Simulation summary

Compound  Space group  Case  Theory  Remark  Electromigration wind-force coefficient K, Z*_wind × ρ, with j parallel to the jump vector (negative = force in the direction of electron flow) [μΩ·cm]
Ru  P6₃/mmc  hop of a single Hf impurity into an adjacent Ru vacancy, migration path of 2.7 Å, initial-to-final site vector (1, 1, 0) in crystal coordinates  LAK + a wind-force scattering model  the same calculation in r2SCAN missed its lab check; its sign is often wrong in transition metals  68